PTeO5 (Pnma) / r²SCAN / plasma frequency: 2.49 eV / rms Fermi velocity: 5.95 ×10⁵ m/s / resistivity times mean free path: 48.5 ×10⁻¹⁶ Ω m² / lowest plasma frequency: 0.36 eV / highest plasma frequency: 3.80 eV / resistivity times mean free path along best axis: 21.8 ×10⁻¹⁶ Ω m²
Cs$_3$Tl$_2$MgBr$_9$ (#164) / r²SCAN+rVV10 / plasma frequency: 0.47 eV / rms Fermi velocity: 3.20 ×10⁵ m/s / resistivity times mean free path: 755 ×10⁻¹⁶ Ω m² / lowest plasma frequency: 0.18 eV / highest plasma frequency: 0.55 eV / resistivity times mean free path along best axis: 538 ×10⁻¹⁶ Ω m²
YSc$_2$Ag (#71) / r²SCAN / plasma frequency: 3.01 eV / rms Fermi velocity: 2.55 ×10⁵ m/s / resistivity times mean free path: 15.7 ×10⁻¹⁶ Ω m² / lowest plasma frequency: 2.60 eV / highest plasma frequency: 3.47 eV / resistivity times mean free path along best axis: 14.0 ×10⁻¹⁶ Ω m²
Cs$_7$Au$_5$H$_2$ (#71) / r²SCAN / plasma frequency: 1.69 eV / rms Fermi velocity: 3.03 ×10⁵ m/s / resistivity times mean free path: 54.9 ×10⁻¹⁶ Ω m² / lowest plasma frequency: 1.00 eV / highest plasma frequency: 2.19 eV / resistivity times mean free path along best axis: 34.3 ×10⁻¹⁶ Ω m²